Calculated properties

With TM, we obtain for the neutral indium vacancy (next to 4 In and 8 Sc) in Sc2In3 (P4/m) (30-atom supercell, Sc-rich conditions) (remark: doubtful: it includes the strain energy of another functional's geometry) an E_f of 1.70 eV.
Calculations on Mg14YSn (Amm2) with r²SCAN yield a mean density of states in a window of roughly ±0.4 eV centred on EF of 0.442 states/eV per atom.